Computed values

Formula, Space group, System, Functional, Remark, Average rate of phonon scattering by defects at 4 THz [ns⁻¹], Average rate of phonon scattering by defects at 6 THz [ns⁻¹], Average rate of phonon scattering by defects at 8 THz [ns⁻¹], Average rate of phonon scattering by defects at 12 THz [ns⁻¹], Average rate of phonon scattering by defects at 16 THz [ns⁻¹], Average rate of phonon scattering by defects at 24 THz [ns⁻¹]
C, Fd-3m, "interstitial Fe, charge -2, no free-carrier scattering, 1e20 defects/cm³", HSE06 (partly with r²SCAN force constants) + T-matrix and Boltzmann transport, "the same calculation in r2SCAN missed its lab check on dopants that give free carriers; from a small supercell, whose images affect the defect strongly", 2.1, 19, 310, 290, 250, 210